Calculated properties

* LiTaOsSn in F-43m: DFT (r2SCAN) bulk modulus 186 GPa
* Al₂Te₃ (aluminum telluride) in I4₁md: DFT (r2SCAN) calculated min. direct gap 2.328 eV [expt.: Al2Te3 (hexagonal, P63mc): band gap = 2.3 eV]
* PbSi₃ in Pmmn: SCAN+rVV10 density of states within about 0.2 eV of the Fermi energy 0.020 states/eV per atom
* TaCo₂ in Fd-3m: PBEsol+DMFT long-time d-shell moment in the paramagnet (maximum over sites) 0.236 μB, largest instantaneous d-electron local moment 1.479 μB, QP mass enhancement 1.363
* TiNb₅Al₂ in P-4m2: DFT-PBEsol atomic volume 16.9 Å³/atom
* CeMnOTe2 in C2/m: PET-OMat-S (machine-learned potential) atomic volume 22.8 Å³/atom
* IrRhGa4 in P4/mmm: PET-OMAD-S (machine-learned potential) softest optical mode frequency at q = 0 (negative if unstable) 46.72 1/cm
* hexagonal Mn₃Ge in P6₃/mmc, +1.5% strain along the [0001] axis, no transverse cell relaxation: PBEsol+DMFT calculated bandgap 0.00 eV [expt.: unstrained Mn3Ge (phase not stated): band gap = 0 eV (a metal, no gap)]
* Zn5HgS6 in P1: DFT-PBEsol onset energy of strong light absorption (abs. coeff. 10/μm) 2.547 eV, reflectance (589 nm) 30.18 %, index of refraction at 589 nm 3.428, absorption index k at 589 nm 0.173, index of refraction at 193 nm 1.973, absorption index k at 193 nm 2.273
* FeAlGe in P4/nmm: SevenNet-0 (machine-learned potential) bulk modulus 117 GPa
* Pt₅AuP in P4/mmm: LDA (VWN) density of states within about 0.2 eV of the Fermi energy 0.704 states/eV per atom
* Sr₂PtAuIn₁₂ in I4/mmm: r²SCAN+SOC formation energy -0.42 eV per atom
* epsilon-InSe in P-6m2, +2.4% uniaxial strain along [11-20]: r²SCAN+D3(BJ) total energy per atom referenced to zero strain 2.978 meV atom⁻¹, uniaxial stress (tension positive) 1.343 GPa
* Fe₆CoPt₂Ru in P4mm: SevenNet-0 (machine-learned potential) formation energy -0.09 eV per atom
* Ba₃W₂O₉ in R-3m: hybrid DFT (HSE06) calculated bandgap 4.16 eV
* H4CrO2Cl2 in C2/m, spins parallel: WC maximum local spin moment 2.991 μB